DFT results

Crystal; Space group; System; Functional; Remark; Result
C2 In2 Ta1 Ti3 (11-20); P3m1, no. 156; 6.2 Å film; hybrid DFT (HSE06); -; average DOS within approximately ±0.2 eV of the Fermi level 0.426 states/eV per atom
CsSrCl3; P4/mbm; (100) surface, 7.8 Å film; HSE12s; doubtful: it includes the strain energy of another functional's geometry; surface energy 0.22 J/m2
sodium yttrium oxide (NaYO2); C2/c, no. 15; neutral O-site vacancy (6-fold site), 32-atom cell; r2SCAN+rVV10; -; "computed widest gap in the density of states around EF 2.993 eV; computed E_gap (HOMO-LUMO) 1.293 eV"
MgRu2Al3; P4/mmm; (110) surface, 8.7 Å film; r2SCAN+D3(BJ)-ATM+SOC; -; average DOS within approximately ±0.2 eV of the Fermi level 0.461 states/eV per atom